- monoclinic BiO5Tl2 (space group C2/c), -0.75% strain applied along the [100] axis: r2SCAN density of electronic states g(E) within roughly 0.4 eV on either side of the Fermi level 0.191 states/eV per atom, strain energy Es 0.144 meV per atom, tension-positive uniaxial stress -0.344 GPa
- trigonal S5Se2TeZr4 (space group P3m1): LDA (remark: doubtful: the average over energy may be far from the value at the Fermi level itself, and can even change the other way) density of electronic states g(E) within roughly 0.4 eV on either side of the Fermi level 0.498 states/eV per atom